Compound	Space group	Case	Method	Result
TiV<sub>5</sub>Mo<sub>2</sub>	I4/mmm, no. 139	-	DFT-r2SCAN	calculated E<sub>g</sub> 0.0 eV
TaCu	P4/nmm, no. 129	(110)-oriented surface, 7.9 Å slab	DFT-PBEsol	surface energy per unit area 2.4 J/m^2